Simulation summary

isolated neutral Cr–Ru atom pair, lowest-energy electronic solution found, classical scattering integral over the repulsive part of the pair potential, energy as ECM | scalar-relativistic ωB97M-V (remark: not checked against measurements) | momentum-transfer cross section (at 100 eV) 3.57 Å² | momentum-transfer cross section (at 300 eV) 2.34 Å² | momentum-transfer cross section (at 1000 eV) 1.35 Å² | momentum-transfer cross section (at 3000 eV) 0.708 Å²
isolated neutral Zr–Pd atom pair, lowest-energy electronic solution found, classical scattering integral over the repulsive part of the pair potential, energy as ECM | scalar-relativistic LDA (remark: not checked against measurements) | momentum-transfer cross section (at 100 eV) 4.52 Å² | momentum-transfer cross section (at 300 eV) 3.01 Å² | momentum-transfer cross section (at 1000 eV) 1.76 Å² | momentum-transfer cross section (at 3000 eV) 0.939 Å²
isolated neutral Li–Bi atom pair, lowest-energy electronic solution found, classical scattering integral over the repulsive part of the pair potential, energy as ECM | scalar-relativistic CCSD(T) (remark: not checked against measurements) | momentum-transfer cross section (at 100 eV) 2.49 Å² | momentum-transfer cross section (at 300 eV) 1.34 Å² | momentum-transfer cross section (at 1000 eV) 0.584 Å² | momentum-transfer cross section (at 3000 eV) 0.244 Å²
an isolated pair of neutral C and W atoms, lowest electronic state found, classical scattering by the repulsive part of the potential, by centre-of-mass energy | scalar-relativistic PBE0 (remark: not checked against measurements) | momentum-transfer cross section (at 100 eV) 2.57 Å² | momentum-transfer cross section (at 300 eV) 1.57 Å² | momentum-transfer cross section (at 1000 eV) 0.787 Å² | momentum-transfer cross section (at 3000 eV) 0.369 Å²
isolated neutral Sr–Y atom pair, lowest-energy electronic solution found, classical scattering integral over the repulsive part of the pair potential, energy as ECM | scalar-relativistic Hartree-Fock (remark: not checked against measurements) | momentum-transfer cross section (at 100 eV) 5.34 Å² | momentum-transfer cross section (at 300 eV) 3.18 Å² | momentum-transfer cross section (at 1000 eV) 1.63 Å² | momentum-transfer cross section (at 3000 eV) 0.842 Å²
isolated neutral Al–Tl atom pair, lowest-energy electronic solution found, classical scattering integral over the repulsive part of the pair potential, energy as ECM | scalar-relativistic PBE0 (remark: not checked against measurements) | momentum-transfer cross section (at 100 eV) 4.14 Å² | momentum-transfer cross section (at 300 eV) 2.55 Å² | momentum-transfer cross section (at 1000 eV) 1.32 Å² | momentum-transfer cross section (at 3000 eV) 0.659 Å²
isolated neutral K–Bi atom pair, lowest-energy electronic solution found, classical scattering integral over the repulsive part of the pair potential, energy as ECM | scalar-relativistic CCSD(T) (remark: not checked against measurements) | momentum-transfer cross section (at 100 eV) 5.18 Å² | momentum-transfer cross section (at 300 eV) 3.10 Å² | momentum-transfer cross section (at 1000 eV) 1.62 Å² | momentum-transfer cross section (at 3000 eV) 0.832 Å²
isolated neutral Tc–La atom pair, lowest-energy electronic solution found, classical scattering integral over the repulsive part of the pair potential, energy as ECM | scalar-relativistic PBE0 (remark: not checked against measurements) | momentum-transfer cross section (at 100 eV) 5.01 Å² | momentum-transfer cross section (at 300 eV) 3.41 Å² | momentum-transfer cross section (at 1000 eV) 1.96 Å² | momentum-transfer cross section (at 3000 eV) 1.07 Å²
isolated neutral Zr–Au atom pair, lowest-energy electronic solution found, classical scattering integral over the repulsive part of the pair potential, energy as ECM | scalar-relativistic ωB97M-V (remark: not checked against measurements) | momentum-transfer cross section (at 100 eV) 5.15 Å² | momentum-transfer cross section (at 300 eV) 3.39 Å² | momentum-transfer cross section (at 1000 eV) 1.99 Å² | momentum-transfer cross section (at 3000 eV) 1.11 Å²
isolated neutral Si–Ta atom pair, lowest-energy electronic solution found, classical scattering integral over the repulsive part of the pair potential, energy as ECM | scalar-relativistic MP2 (remark: not checked against measurements; less sure, as one determinant describes the pair poorly) | momentum-transfer cross section (at 100 eV) 3.92 Å² | momentum-transfer cross section (at 300 eV) 2.41 Å² | momentum-transfer cross section (at 1000 eV) 1.24 Å²
isolated neutral He–Si atom pair, lowest-energy electronic solution found, classical scattering integral over the repulsive part of the pair potential, energy as ECM | scalar-relativistic LDA (remark: not checked against measurements) | momentum-transfer cross section (at 100 eV) 1.10 Å² | momentum-transfer cross section (at 300 eV) 0.481 Å² | momentum-transfer cross section (at 1000 eV) 0.144 Å² | momentum-transfer cross section (at 3000 eV) 0.0413 Å²
isolated neutral C–Lu atom pair, lowest-energy electronic solution found, classical scattering integral over the repulsive part of the pair potential, energy as ECM | scalar-relativistic ωB97M-V (remark: not checked against measurements) | momentum-transfer cross section (at 100 eV) 2.53 Å² | momentum-transfer cross section (at 300 eV) 1.54 Å² | momentum-transfer cross section (at 1000 eV) 0.767 Å² | momentum-transfer cross section (at 3000 eV) 0.359 Å²
an isolated pair of neutral C and Mn atoms, lowest electronic state found, classical scattering by the repulsive part of the potential, by centre-of-mass energy | scalar-relativistic CCSD(T) (remark: not checked against measurements) | momentum-transfer cross section (at 100 eV) 1.82 Å² | momentum-transfer cross section (at 300 eV) 1.07 Å² | momentum-transfer cross section (at 1000 eV) 0.486 Å² | momentum-transfer cross section (at 3000 eV) 0.197 Å²
isolated neutral Cd–Cs atom pair, lowest-energy electronic solution found, classical scattering integral over the repulsive part of the pair potential, energy as ECM | scalar-relativistic r2SCAN (remark: not checked against measurements) | momentum-transfer cross section (at 100 eV) 5.71 Å² | momentum-transfer cross section (at 300 eV) 3.65 Å² | momentum-transfer cross section (at 1000 eV) 2.08 Å² | momentum-transfer cross section (at 3000 eV) 1.12 Å²
an isolated pair of neutral B and Na atoms, lowest electronic state found, classical scattering by the repulsive part of the potential, by centre-of-mass energy | scalar-relativistic r2SCAN (remark: not checked against measurements) | momentum-transfer cross section (at 100 eV) 1.43 Å² | momentum-transfer cross section (at 300 eV) 0.721 Å² | momentum-transfer cross section (at 1000 eV) 0.272 Å² | momentum-transfer cross section (at 3000 eV) 0.0877 Å²
an isolated pair of neutral S and Y atoms, lowest electronic state found, classical scattering by the repulsive part of the potential, by centre-of-mass energy | scalar-relativistic MP2 (remark: not checked against measurements; less sure, as one determinant describes the pair poorly) | momentum-transfer cross section (at 100 eV) 4.04 Å² | momentum-transfer cross section (at 300 eV) 2.41 Å² | momentum-transfer cross section (at 1000 eV) 1.15 Å² | momentum-transfer cross section (at 3000 eV) 0.550 Å²